Computed values

Li$_2$BiSbS$_4$ (#10) by SevenNet-0 (machine-learned potential) -> modulus of rigidity (Hill average) 17.45 GPa, Young's modulus (Voigt–Reuss–Hill average) 45.90 GPa, ν$_H$ 0.315, polycrystalline longitudinal sound velocity 3.740 km/s, transverse elastic wave velocity in the polycrystal 1.943 km/s, θ$_D$ from the mean sound velocity 233.8 K
AlNiP (#129) by PET-OMat-S (machine-learned potential) -> modulus of rigidity (Hill average) 39.11 GPa, Young's modulus (Voigt–Reuss–Hill average) 105.7 GPa, C$_{11}$ 179.3 GPa, C$_{12}$ 43.96 GPa, C$_{13}$ 101.5 GPa, C$_{33}$ 275.7 GPa